r²SCAN with spin–orbit coupling predicts that LuRh$_3$B$_2$ [P6/mmm, #191] (remark: not checked against measurements) has a ballistic-limit conductance per cross-sectional area, current crossing the (0001) plane of 0.973 ×10¹⁵ S/m², a ballistic-limit conductance per cross-sectional area, current crossing the (10$\bar{1}$0) plane of 0.318 ×10¹⁵ S/m², a ballistic-limit conductance per cross-sectional area, current crossing the (11$\bar{2}$0) plane of 0.323 ×10¹⁵ S/m², a ballistic-limit conductance per cross-sectional area, current crossing the (10$\bar{1}$1) plane of 0.829 ×10¹⁵ S/m² and a ballistic conductance per area, mean over all planes of 0.592 ×10¹⁵ S/m².